{"formula": "Zr3IrS", "sg": "#63", "xc": "r²SCAN", "mean Zr Bader volume [Å³]": 15.9, "mean Ir Bader volume [Å³]": 29.9, "mean S Bader volume [Å³]": 21.3}
{"formula": "Ba2IrAuN", "sg": "P4/mmm", "xc": "r²SCAN+rVV10", "mean Ba Bader volume [Å³]": 25.2, "mean Ir Bader volume [Å³]": 26.9, "mean Au Bader volume [Å³]": 33.6, "mean N Bader volume [Å³]": 12.1}
{"formula": "Ce2Si2IBr", "sg": "#156", "xc": "r²SCAN+rVV10", "density of states at the Fermi energy including spin-orbit interaction [per eV per atom]": 0.43}
{"formula": "RbLi2BiCl6", "sg": "#148", "xc": "HSE", "calculated band-gap energy [eV]": 4.79}
{"formula": "Sc4Ru2ZnSn", "sg": "#166", "xc": "r²SCAN", "perceptual lightness L*": 73, "CIE a*": -3, "CIELAB b*": -1, "CIELAB chroma C*": 3}
{"formula": "CrHfNbO6", "sg": "#102", "xc": "r²SCAN+U", "dE_g/dP [meV/GPa]": -8.5, "calculated dE_g/d ln V [eV]": 1.89, "calculated volume deformation potential of the minimum direct band gap [eV]": 1.50, "volume dependence of the magnetic moment, ∂ln m/∂ln V": 0.22, "bulk modulus B [GPa]": 222}
{"formula": "Sc2NiPt3Ga2", "sg": "P3m1", "xc": "r²SCAN", "number of electrons in occupied 4s states per Ga atom": 1.3, "normalized first moment of the occupied Ga 4s projected density of states about EF [eV]": -7.03, "number of electrons in occupied 4p states per Ga atom": 2.4, "normalized first moment of the occupied Ga 4p projected density of states about EF [eV]": -3.67}
{"formula": "Ta2Pt9Zn", "sg": "#123", "xc": "r²SCAN", "formation energy from the elements [eV/atom]": -0.67}